DFT results

formula	symmetry	system	functional	remark	result
gaseous Hf(NMe2)3	-	name: tris(dimethylamido)hafnium	PBE0-D3(BJ)//ωB97X-D3(BJ)	not checked against measurements; more diffuse functions might bind the anion more	adiabatic EA 0.10 eV; anion vertical detachment energy 0.13 eV
CH3CHNC(CH3)NC(CH2)CH3 on Ni-terminated δ-Ni2Si(100), axes b < a < c	-	-	optB88-vdW//rev-vdW-DF2	the same calculation in rev-vdW-DF2 missed its lab check on binding energies	Gibbs adsorption energy within the harmonic approximation at 200 °C and 10 Pa -1.39 eV; Gibbs adsorption energy within the harmonic approximation at 300 °C and 10 Pa -1.05 eV; Gibbs adsorption energy within the harmonic approximation at 400 °C and 10 Pa -0.70 eV
a-GaZnO (Ga:Zn = 2:1)	-	Zn atom (bonded to 4 O; 3.80 Å from the defect) at an O vacancy (charge 0; the missing O was bonded to 1 Ga and 2 Zn; nearest metals Zn at 1.3 Å, Ga at 1.8 Å, Zn at 2.8 Å, Ga at 3.0 Å and Zn at 3.1 Å)	HSE06 on r2SCAN geometries	such values missed their lab check; a learned potential made the glass; includes a lasting rearrangement of the glass	⁶⁷Zn quadrupole coupling C_Q (eQV_zz/h) 17.1 MHz
gaseous Nb(NtBu)Br	-	name: bromo(tert-butylimido)niobium	ωB97M-V without VV10//ωB97X-D3(BJ)	-	dipole moment 3.20 D
clean tungsten (110) surface	-	reaction C2F3O* → CF3* + CO* at a full inhibitor layer of CF3COOH (bound by CF3COOH → C2OF3* + O* + ½ H2; 3.4 per nm²), 1.48 nm² cell	transition-state theory on r2SCAN+rVV10	this method missed its lab check on layers' densities and losses	Arrhenius activation energy in the forward direction at 250 °C 1.88 eV; log10 of the forward Arrhenius prefactor in s⁻¹ at 250 °C 13.3; common logarithm of the forward-reaction rate coefficient in s⁻¹ at 250 °C -4.8; log10 of the forward rate per site in s⁻¹ at 250 °C, ignoring the reverse reaction -4.8
intrinsic SF on (111) in a disordered face-centred cubic Cu0.917In0.083 alloy	-	without segregation	PBEsol on r2SCAN geometries	the same calculation in r2SCAN missed its lab check	stacking-fault energy γSF 4.7 mJ/m²
amorphous InGaZnO4	-	O vacancy (charge +1; the missing O was bonded to 2 In and 1 Ga; nearest metals Ga at 1.9 Å, In at 2.1 Å, In at 3.0 Å, Ga at 3.7 Å and Ga at 3.7 Å)	HSE06	not checked against measurements; a learned potential made the glass; it may ionize in a larger cell	energy relative to the average of the states with one more and one fewer electron (positive means this form is never stable) 0.30 eV
the reaction Ni(iPr-amd)2* → Ni(CH3CH(CH2)NC(CH3)NCH(CH3)CH3)(iPr-amd)* + H* on Al/Ni-terminated NiAl(110) precovered with 7.3 CH3 per nm²	-	1.64 nm² cell, iPr-amd: N,N'-diisopropylacetamidinate	rev-vdW-DF2	this method missed its lab check on clean surfaces' barriers	barrier height from the adsorbed reactant to the transition state 1.83 eV; energy of the activated complex relative to the reactant in the gas phase 0.77 eV
polar o-Hf0.5Zr0.5O2 co-doped with cation-site Gd (3.12%) and anion-site F (1.56%)	-	stress-free, one quasi-random Zr16Hf15GdO63F cell	r2SCAN	not checked against measurements	B_VRH 210 GPa; GH 109 GPa
a free-standing (100) film of 6 cation layers cut from monoclinic (P21/c) HfO2	-	at -1.5% biaxial strain, bare	PBEsol in Quantum ESPRESSO on r2SCAN+rVV10 geometries	not checked against measurements	γ_surf (mean of both faces, relative to the equally strained crystal) 1.86 J m⁻²
the aqueous equilibrium [Zr(OH)4(H2O)2] + NO3⁻ + H⁺ ⇌ [Zr(NO3)(OH)3(H2O)2] + H2O	-	ligand, in any protonation state: nitrate	PBE0-D3(BJ)/SMD//B3LYP-D4 with no outer waters and a literature proton hydration energy	not checked against measurements, and ωB97M-V/SMD's mean absolute error on binding constants is 8.1 log units	common logarithm of the reaction equilibrium constant at 25 °C 6.3
reaction [Mo(OH)4(H2O)2](aq) ⇌ [Mo(OH)5(H2O)]⁻(aq) + H⁺(aq)	-	-	PBE0-D3(BJ)/SMD//B3LYP-D4 with 12 explicit outer waters	the same calculation in ωB97M-V/SMD missed its lab check; the method's mean absolute error on like measurements is 2.2 log units	pKa value at 25 °C 6.9
amorphous Al2O3 with 7.2 OH per nm²	-	MoO2Cl2 adsorbed on a full inhibitor layer of CF3COOH (bound by CF3COOH + OH* → C2O2F3* + H2O; 3.6 per nm²), less one molecule per cell,, 1.11 nm² cell	transition-state theory on optB88-vdW//r2SCAN+rVV10	not checked against measurements; one patch of a glass that a learned potential made; the slab has a lower form; with estimated vibrations	Arrhenius activation energy of molecular desorption at 400 °C 1.14 eV; 250 °C rate constant for desorption as the intact molecule, as log10(k/s⁻¹) 7.4; 400 °C rate constant for desorption as the intact molecule, as log10(k/s⁻¹) 9.9; 550 °C rate constant for desorption as the intact molecule, as log10(k/s⁻¹) 11.5
isolated Hf atom on defective free-standing ML 1T-PtS2 (one V_S, upper S sublayer)	-	-	rev-vdW-DF2 on r2SCAN+rVV10 geometries	the same calculation in r2SCAN+rVV10 missed its lab check	ETS − E_free atom for penetration through the sheet -4.49 eV; energy change from an adatom on the pristine sheet to the transition state for crossing the sheet 1.03 eV
gas-phase dissociation Ti(NH2)2(NMe2)2⁻ → Ti(NH2)(NMe2)2 + NH2⁻	-	-	ωB97M-V//ωB97X-D3(BJ)	not checked against measurements	dissociation energy at 0 K 3.42 eV
one Nb atom on free-standing monolayer 1H-MoS2 with one S vacancy in the upper face	-	where it lands from below	r2SCAN+rVV10	-	net atomic charge of Nb from Bader analysis 1.16 e; Hirshfeld spin population of Nb, N↑ − N↓ 2.50 Bohr magnetons; total magnetic moment 5 Bohr magnetons; d_min(Nb–S) 2.39 angstrom; d_min(Nb–Mo) 2.94 angstrom
reaction MoHF3(g) + e⁻ → MoF3⁺(g) + H⁻(g) + e⁻	-	-	CCSD(T)//ωB97X-D3(BJ)	not checked against measurements	0 K thermochemical limit for the reaction 11.27 eV
CdS	P63mc	I1 stacking fault on (0001), under 3% tensile strain along the plane's normal, counting the work against that constant stress, repeated every 52 Å	TASK on r2SCAN geometries	not checked against measurements	calculated bandgap narrowing 0.009 eV; VBM shift relative to the perfect crystal 0.002 eV; CBM shift relative to the perfect crystal -0.007 eV
a C vacancy near the interface of SiO2 on 4H-SiC(11-20)	-	0.8 Å into the 4H-SiC from interface 2, at a site bonded to 1 O + 3 Si, Fermi level at the VBM of 4H-SiC, against graphite	HISS	one site in one model; the defect moves or rebonds away from this site; includes a wider rearrangement of the stack; not checked against measurements	formation energy of the 0 charge state 0.17 eV
otherwise H-saturated 4H-SiC(11-20)	-	reaction H(g) + Cl* → HCl(g) (abstraction by a radical) at a surface Si atom, a neighbouring C bears H, 1.07 nm² cell	ωB97M-V//r2SCAN+rVV10	r2SCAN+rVV10 missed its lab check on barriers	energy barrier measured from the adsorbed state 0.75 eV; transition state energy with respect to the isolated reactants 0.80 eV; reverse barrier from the adsorbed products 0.49 eV; ΔE‡_overall, largest rise from any state to a subsequent one, desorption step included 0.80 eV
O(2×1)/Mo(110) with threefold-hollow adsorption at θ_O = 0.5	-	Mo atom (bonded to 5 Cl) of intact adsorbed MoCl5, coverage 0.89 per nm²	RPBE ΔSCF on r2SCAN+rVV10 geometries	not checked against measurements; partly dissociated, with a bond stretched by over 18%; at best metastable, as a reacted form is lower; about the mean of a spin-split line; less sure for a transition metal in a compound	Mo 3d5/2 binding energy plus the adsorbate-free surface's work function minus the 3d5/2 binding energy of Mo bonded to 6 C in gaseous molybdenum hexacarbonyl -0.84 eV
MoF5/t-MoSi2(112) (Si-terminated)	-	-	rev-vdW-DF2	-	ΔZPE of adsorption 0.01 eV; net QTAIM charge on the adsorbate -1.83 e; adsorption-induced work function change at a coverage of one adsorbate per 1.24 nm² 0.75 eV; highest harmonic vibrational frequency of the adsorbate 633 cm-1
hexagonal La2O3(0001) hydroxylated to 10.0 OH/nm²	-	reaction O-H* + HfCl4 → O-HfCl3* + HCl (first ligand exchange), 1.20 nm² cell	transition-state theory on HSE06-D3(BJ)//r2SCAN+rVV10	r2SCAN+rVV10 missed its lab check on barriers; a higher saddle may lie on the way; a lower path may exist; other bonds change too; the saddle may be that of another motion	log10 k (s⁻¹) for barrier crossing from the adsorbed state, 100 °C -14.7; log10 k (s⁻¹) for barrier crossing from the adsorbed state, 200 °C -8.9; log10 k (s⁻¹) for barrier crossing from the adsorbed state, 300 °C -5.1; log10 k (s⁻¹) for barrier crossing from the adsorbed state, 400 °C -2.4
a (100) superlattice of rutile TiO2 and GeO2	-	2 and 2 cation planes in turn, stress-free, space group Pmn21	DD-PBE0 on r2SCAN+rVV10 geometries	not checked against measurements	calculated bandgap energy 3.28 eV